DFT results

the gas-phase reaction B(NEt2)3 → B(NHEt)(NEt2)2 + C2H4 / ωB97M-V//PBE0-D3(BJ) (remark: not checked against measurements) / Δ‡H at 298 K (one step): 293.0 kJ mol⁻¹ / Gibbs free energy of activation at 298 K and 1 bar (one step): 292 kJ mol⁻¹ / Gibbs free energy of activation at 500 K and 1 bar (one step): 290 kJ mol⁻¹ / Gibbs free energy of activation at 700 K and 1 bar (one step): 287 kJ mol⁻¹